Calculated properties

optB86b-vdW run on TaCrN2 (space group P4/mmm), +3% biaxial strain in the (001) plane finished: net magnetic moment = 0.64 μB per atom
PET-MAD-S 1.6 (machine-learned potential) run on ZrSnS4, freestanding sheet, in-plane uniaxial ε = +0.8%, ⊥ shortest lattice translation finished: energy relative to the unstrained cell = 0.545 meV/atom, uniaxial stress, positive in tension = 0.514 N/m
PBE run on kieserite-type MgH2SeO5 (space group C2/c, #15) finished: lattice constant a = 6.995 Å, lattice constant b = 8.300 Å, lattice constant c = 7.755 Å, density = 3.038 g/cm³, mean distance to the nearest neighbour = 1.487 Å, β of the conventional cell = 115.9 °
HSE06@PBE run on tetragonal ZrOS (space group P4/nmm, #129), -0.75% (001) biaxial strain finished: theoretical smallest direct gap = 1.822 eV
MACE-MPA-0 (machine-learned potential) run on CePbGa2O6 (space group R32, #155), -2.25% strain along the [0001] axis, no transverse cell relaxation finished: energy relative to the unstrained cell = 5.023 meV/atom, uniaxial stress, positive in tension = -6.005 GPa
PBEsol run on Cs2Ge2Cl3I3 (space group P-4m2) finished: hole mass (harmonic mean over directions) = 0.041 m_e
r2SCAN run on SnZrS2Te2, freestanding sheet, biaxial strain ε_∥ = +0.75% (remark: doubtful) finished: work function = 5.25 eV
PBEsol run on B3 AlP, -2% (110) biaxial strain finished: volume = 20.0 Å³ per atom
MACE-MPA-0 (machine-learned potential) run on LiInSeTe (space group I212121, #24), -0.75% (001) biaxial strain finished: energy relative to the unstrained cell = 0.334 meV/atom, mean in-plane stress, positive in tension = -0.240 GPa
PET-OMat-S (machine-learned potential) run on ScInN2 (space group P-6m2) finished: volume = 14.4 Å³ per atom
MACE-MPA-0 (machine-learned potential) run on HgZn3S3Te (space group Cm, #8), +1.5% strain applied along the [001] axis finished: volume = 24.1 Å³ per atom
PBEsol run on WCrB8 (space group C2/m), +0.8% biaxial strain in the (010) plane finished: lattice constant a = 7.500 Å, lattice constant b = 2.893 Å, lattice constant c = 7.466 Å, density = 6.681 g/cm³, mean distance to the nearest neighbour = 1.845 Å, shortest distance from B to its first shell of neighbours = 1.755 Å